{"compound": "TaCl5 adsorbed on bare bixbyite Y2O3(111)", "system": "coverage 0.52 per nm², intact", "method": "r2SCAN+rVV10", "shortest Cl_ads–Y_surf bond distance [Å]": 2.89, "shortest Ta_ads–O_surf bond distance [Å]": 1.88, "largest adsorption-induced change in Ta-Cl bond length [Å]": 0.377}